Simulation summary

Calculations on Fe6MnCo2 (R-3) with DFT (r2SCAN) yield an excess enthalpy over a mechanical mixture of P3̄m1 Fe₂Co and P3̄m1 Fe₂Mn of -46.10 meV atom⁻¹, a Poisson's ratio (Voigt–Reuss–Hill average) of 0.280, a polycrystalline longitudinal sound velocity of 5.872 km s⁻¹, a vt (polycrystal) of 3.247 km s⁻¹ and a Debye characteristic temperature from elastic data of 473.2 K.